DFT results

According to PBEsol, a Cu_{i} center in C (Fd-3m) (charge -2, 1 unpaired electron) (remark: from a small supercell, whose images affect the defect strongly) has a minimum principal value of the onsite force-constant tensor Φii of the copper atom of 9.5 eV/Å², an intermediate principal on-site spring constant k_mid of copper of 35.2 eV/Å² and a largest eigenvalue of the on-site force-constant matrix of Cu of 50.9 eV/Å².